When Al$_{2}$InPt$_{2}$PdZr$_{3}$ (Amm2, No. 38) is calculated with r²SCAN, the main component V$_{zz}$ of the EFG tensor at Pd is 7.21 ×10²¹ V/m², the EFG asymmetry parameter η at the Pd site is 0.33, the Pd quadrupolar coupling constant C$_{Q}$ (absolute value) is 115 MHz, the highest zero-field quadrupole resonance frequency of the Pd nuclei is 33.8 MHz, the main component V$_{zz}$ of the EFG tensor at In is -5.32 ×10²¹ V/m² and the EFG asymmetry parameter η at the In site is 0.95.

We ran r²SCAN on rhodium niobium telluride (RhNb$_{3}$Te$_{6}$) (P6$_{3}$22, No. 182) and found that its main component V$_{zz}$ of the EFG tensor at Rh is -2.38 ×10²¹ V/m², its EFG asymmetry parameter η at the Rh site is 0.00, its main component V$_{zz}$ of the EFG tensor at Te is 18.4 ×10²¹ V/m² and its EFG asymmetry parameter η at the Te site is 0.33.

When sodium protactinium sulfide (Na$_{3}$PaS$_{4}$) (Cmmm, No. 65) is calculated with r²SCAN, the main component V$_{zz}$ of the EFG tensor at Pa is 25.0 ×10²¹ V/m² and the EFG asymmetry parameter η at the Pa site is 0.94.

We ran r2SCAN+rVV10 on barium bismuth antimonide (Ba$_{8}$Bi$_{5}$Sb) (I-4, No. 82) and found that its main component V$_{zz}$ of the EFG tensor at Sb is 3.32 ×10²¹ V/m², its EFG asymmetry parameter η at the Sb site is 0.00, its Sb quadrupolar coupling constant C$_{Q}$ (absolute value) is 43.5 MHz and its highest zero-field quadrupole resonance frequency of the Sb nuclei is 13.1 MHz.

When cobalt gallium germanide (Co$_{3}$Ga$_{2}$Ge$_{2}$) (Immm, No. 71) is calculated with r²SCAN, the main component V$_{zz}$ of the EFG tensor at Ga is 7.50 ×10²¹ V/m², the EFG asymmetry parameter η at the Ga site is 0.21, the Ga quadrupolar coupling constant C$_{Q}$ (absolute value) is 31.0 MHz, the highest zero-field quadrupole resonance frequency of the Ga nuclei is 15.6 MHz, the main component V$_{zz}$ of the EFG tensor at Ge is -9.08 ×10²¹ V/m² and the EFG asymmetry parameter η at the Ge site is 0.89.

We ran r²SCAN on strontium zinc fluoride (Sr$_{2}$ZnF$_{6}$) (P2$_{1}$/c, No. 14) and found that its main component V$_{zz}$ of the EFG tensor at Sr is -4.31 ×10²¹ V/m², its EFG asymmetry parameter η at the Sr site is 0.39, its Sr quadrupolar coupling constant C$_{Q}$ (absolute value) is 31.8 MHz, its highest zero-field quadrupole resonance frequency of the Sr nuclei is 5.23 MHz, its main component V$_{zz}$ of the EFG tensor at Zn is 2.73 ×10²¹ V/m² and its EFG asymmetry parameter η at the Zn site is 0.94.

When C5H9ClI5N5O (P-1) is calculated with r2SCAN+rVV10, the main component V$_{zz}$ of the EFG tensor at O is -13.6 ×10²¹ V/m², the EFG asymmetry parameter η at the O site is 0.83, the O quadrupolar coupling constant C$_{Q}$ (absolute value) is 8.45 MHz, the highest zero-field quadrupole resonance frequency of the O nuclei is 2.30 MHz, the main component V$_{zz}$ of the EFG tensor at Cl is 2.69 ×10²¹ V/m² and the EFG asymmetry parameter η at the Cl site is 0.33.

We ran r²SCAN on D019 Ir$_{3}$Mo and found that its main component V$_{zz}$ of the EFG tensor at Mo is -2.06 ×10²¹ V/m², its EFG asymmetry parameter η at the Mo site is 0.00, its Mo quadrupolar coupling constant C$_{Q}$ (absolute value) is 1.10 MHz and its highest zero-field quadrupole resonance frequency of the Mo nuclei is 0.329 MHz.

We ran r2SCAN+rVV10 on GaSiAsS (P3m1, No. 156) and found that its main component V$_{zz}$ of the EFG tensor at As is -9.20 ×10²¹ V/m², its EFG asymmetry parameter η at the As site is 0.00, its As quadrupolar coupling constant C$_{Q}$ (absolute value) is 69.2 MHz, its highest zero-field quadrupole resonance frequency of the As nuclei is 34.6 MHz, its main component V$_{zz}$ of the EFG tensor at S is -7.27 ×10²¹ V/m² and its EFG asymmetry parameter η at the S site is 0.00.

When scandium palladium germanide (ScPd$_{6}$Ge) (Amm2, No. 38) is calculated with r²SCAN, the main component V$_{zz}$ of the EFG tensor at Sc is 1.32 ×10²¹ V/m², the EFG asymmetry parameter η at the Sc site is 0.33, the Sc quadrupolar coupling constant C$_{Q}$ (absolute value) is 7.00 MHz, the highest zero-field quadrupole resonance frequency of the Sc nuclei is 1.48 MHz, the main component V$_{zz}$ of the EFG tensor at Ge is 4.05 ×10²¹ V/m² and the EFG asymmetry parameter η at the Ge site is 0.58.

We ran r²SCAN on the Sc-Mg compound Sc$_{2}$Mg (I4/mmm, No. 139) and found that its main component V$_{zz}$ of the EFG tensor at Sc is 0.47 ×10²¹ V/m², its EFG asymmetry parameter η at the Sc site is 0.00, its Sc quadrupolar coupling constant C$_{Q}$ (absolute value) is 2.51 MHz, its highest zero-field quadrupole resonance frequency of the Sc nuclei is 0.539 MHz, its main component V$_{zz}$ of the EFG tensor at Mg is -0.44 ×10²¹ V/m² and its EFG asymmetry parameter η at the Mg site is 0.00.

When Nb$_{6}$CP$_{2}$ (P2$_{1}$/c, No. 14) is calculated with r²SCAN, the main component V$_{zz}$ of the EFG tensor at C is 0.52 ×10²¹ V/m², the EFG asymmetry parameter η at the C site is 1, the main component V$_{zz}$ of the EFG tensor at P is -2.00 ×10²¹ V/m² and the EFG asymmetry parameter η at the P site is 0.39.

When lithium niobium selenide (Li$_{3}$NbSe$_{4}$) (Pmn2$_{1}$, No. 31) is calculated with r2SCAN+rVV10, the main component V$_{zz}$ of the EFG tensor at Nb is 1.05 ×10²¹ V/m², the EFG asymmetry parameter η at the Nb site is 0.60, the Nb quadrupolar coupling constant C$_{Q}$ (absolute value) is 8.13 MHz and the highest zero-field quadrupole resonance frequency of the Nb nuclei is 1.31 MHz.

When Pb$_{2}$SbAt (R-3m, No. 166) is calculated with r2SCAN+rVV10, the main component V$_{zz}$ of the EFG tensor at Pb is 8.81 ×10²¹ V/m², the EFG asymmetry parameter η at the Pb site is 0.00, the main component V$_{zz}$ of the EFG tensor at Sb is -5.37 ×10²¹ V/m², the EFG asymmetry parameter η at the Sb site is 0.00, the Sb quadrupolar coupling constant C$_{Q}$ (absolute value) is 70.5 MHz and the highest zero-field quadrupole resonance frequency of the Sb nuclei is 21.2 MHz.

When calcium palladium antimonide (Ca$_{2}$Pd$_{3}$Sb) (R-3m, No. 166) is calculated with r²SCAN, the main component V$_{zz}$ of the EFG tensor at Ca is -0.61 ×10²¹ V/m², the EFG asymmetry parameter η at the Ca site is 0.00, the Ca quadrupolar coupling constant C$_{Q}$ (absolute value) is 0.601 MHz, the highest zero-field quadrupole resonance frequency of the Ca nuclei is 0.129 MHz, the main component V$_{zz}$ of the EFG tensor at Pd is -7.24 ×10²¹ V/m² and the EFG asymmetry parameter η at the Pd site is 0.01.

When C$_{12}$H$_{14}$BiBr$_{5}$N$_{2}$ (P2$_{1}$/c, No. 14) is calculated with r2SCAN+rVV10, the main component V$_{zz}$ of the EFG tensor at N is -1.45 ×10²¹ V/m², the EFG asymmetry parameter η at the N site is 0.07, the N quadrupolar coupling constant C$_{Q}$ (absolute value) is 0.717 MHz, the highest zero-field quadrupole resonance frequency of the N nuclei is 0.551 MHz, the main component V$_{zz}$ of the EFG tensor at Bi is 26.8 ×10²¹ V/m² and the EFG asymmetry parameter η at the Bi site is 0.23.

We ran r²SCAN on Fe5Ga2Si (I4/mmm) and found that its main component V$_{zz}$ of the EFG tensor at Ga is -3.37 ×10²¹ V/m², its EFG asymmetry parameter η at the Ga site is 0.00, its Ga quadrupolar coupling constant C$_{Q}$ (absolute value) is 13.9 MHz, its highest zero-field quadrupole resonance frequency of the Ga nuclei is 6.97 MHz, its main component V$_{zz}$ of the EFG tensor at Si is -0.15 ×10²¹ V/m² and its EFG asymmetry parameter η at the Si site is 0.00.

We ran r2SCAN+rVV10 on BiSr$_{2}$Ba$_{2}$SbO (I4mm, No. 107) and found that its main component V$_{zz}$ of the EFG tensor at Sr is -9.38 ×10²¹ V/m², its EFG asymmetry parameter η at the Sr site is 0.12, its Sr quadrupolar coupling constant C$_{Q}$ (absolute value) is 69.2 MHz, its highest zero-field quadrupole resonance frequency of the Sr nuclei is 11.5 MHz, its main component V$_{zz}$ of the EFG tensor at Bi is -0.68 ×10²¹ V/m² and its EFG asymmetry parameter η at the Bi site is 0.00.

When yttrium indium silicide (Y$_{2}$InSi$_{2}$) (P4/mbm, No. 127) is calculated with r²SCAN, the main component V$_{zz}$ of the EFG tensor at Si is -3.59 ×10²¹ V/m² and the EFG asymmetry parameter η at the Si site is 0.19.

We ran r2SCAN+rVV10 on C$_{12}$H$_{14}$Cl$_{2}$N$_{2}$Pd (P-1, No. 2) and found that its main component V$_{zz}$ of the EFG tensor at N is -4.13 ×10²¹ V/m², its EFG asymmetry parameter η at the N site is 0.14, its N quadrupolar coupling constant C$_{Q}$ (absolute value) is 2.04 MHz, its highest zero-field quadrupole resonance frequency of the N nuclei is 1.60 MHz, its main component V$_{zz}$ of the EFG tensor at Cl is 18.7 ×10²¹ V/m² and its EFG asymmetry parameter η at the Cl site is 0.11.

When the Ti-Rh-Ga compound Ti$_{2}$Rh$_{3}$Ga (P-3m1, No. 164) is calculated with r²SCAN, the main component V$_{zz}$ of the EFG tensor at Ga is -0.55 ×10²¹ V/m², the EFG asymmetry parameter η at the Ga site is 0.00, the Ga quadrupolar coupling constant C$_{Q}$ (absolute value) is 2.26 MHz and the highest zero-field quadrupole resonance frequency of the Ga nuclei is 1.13 MHz.

When the La-Pd-Cu-Ga compound LaPdCu$_{2}$Ga$_{2}$ (Cmmm, No. 65) is calculated with r²SCAN, the main component V$_{zz}$ of the EFG tensor at Ga is -5.78 ×10²¹ V/m², the EFG asymmetry parameter η at the Ga site is 0.33, the Ga quadrupolar coupling constant C$_{Q}$ (absolute value) is 23.9 MHz and the highest zero-field quadrupole resonance frequency of the Ga nuclei is 12.2 MHz.

We ran r²SCAN on LiAcS$_{2}$O$_{8}$ (P-3m1, No. 164) and found that its main component V$_{zz}$ of the EFG tensor at S is 1.50 ×10²¹ V/m², its EFG asymmetry parameter η at the S site is 0.00, its S quadrupolar coupling constant C$_{Q}$ (absolute value) is 2.51 MHz and its highest zero-field quadrupole resonance frequency of the S nuclei is 1.26 MHz.

When the Mg-Pd-Pt compound Mg$_{5}$Pd$_{2}$Pt (Pbam, No. 55) is calculated with r²SCAN, the main component V$_{zz}$ of the EFG tensor at Pd is -2.15 ×10²¹ V/m², the EFG asymmetry parameter η at the Pd site is 0.66, the Pd quadrupolar coupling constant C$_{Q}$ (absolute value) is 34.2 MHz and the highest zero-field quadrupole resonance frequency of the Pd nuclei is 9.58 MHz.